We ran PBEsol on C54 TiSi2 (under uniaxial strain of +2% in the [010] direction, other dimensions fixed) and found that its DOS within ~0.2 eV of E_F is 0.370 states/eV per atom, its E_strained − E_unstrained is 4.971 meV per atom and its σ (uniaxial, tension positive) is 6.227 GPa.
We ran PBE on WMoSe2Te2 (space group P-6m2) (+1% biaxial strain in the (0001) plane) and found that its calculated energy gap is 0.27 eV.
We ran PBE on MoTiN (space group No. 119) and found that its calculated energy gap is 0.00 eV.
When InGaPSb (space group R3m) is calculated with PBEsol (remark: without LO-TO splitting), the top zone-centre optical mode is 331 cm⁻¹.
When Au3NaS2 (space group No. 227) is calculated with PW91 (remark: doubtful: it includes the strain energy of another functional's geometry), the enthalpy of formation is -0.18 eV/atom.
When Ag (space group No. 225) is calculated with PBEsol, the incompressibility is 120 GPa. Experimentally, it has a bulk modulus of 100 GPa (approximate value).
We ran SevenNet-0 (machine-learned potential) on In2GaSbAs2 (space group Imm2) (remark: without LO-TO splitting) and found that its top zone-centre optical mode is 197 cm⁻¹.
When Al2GaB3P6 (space group No. 156) is calculated with MACE-MPA-0 (machine-learned potential) (remark: without LO-TO splitting), the top zone-centre optical mode is 560 cm⁻¹.